{"formula": "LiO₂Cl", "case": "Br_Cl in a sheet, substituted fraction x = 1/8", "xc": "r²SCAN", "remark": "doubtful", "electron affinity [eV]": 2.12}
{"formula": "HfTeSe₄", "sg": "C2/m", "case": "isolated sheet, 3-layer stack", "xc": "r2SCAN+D3(BJ)", "electron affinity [eV]": 4.65}
{"formula": "(112̄0) NiAs-type MgTe surface", "sg": "P6₃/mmc", "case": "thickness t = 8.4 Å", "xc": "TASK", "electron affinity [eV]": 2.34}
{"formula": "(0 1 0) Sn₂BiSbTe₅ surface", "sg": "Cm", "case": "thickness t = 9.3 Å", "xc": "TM", "electron affinity [eV]": 4.31}